{"formula": "ZnCP2", "sg": "R-3m", "xc": "PBEsol+D3(BJ)", "V/N [Å³ per atom]": 17.1}
{"formula": "Rh₂TaV₅", "sg": "P4̄m2", "xc": "DFT-PBEsol", "V/N [Å³ per atom]": 13.8}
{"formula": "AlIn₂Sb₃", "sg": "P3m1", "xc": "SG4", "V/N [Å³ per atom]": 32.6}
{"formula": "PdPtAg2", "sg": "F222", "xc": "DFT-r2SCAN", "V/N [Å³ per atom]": 16.1}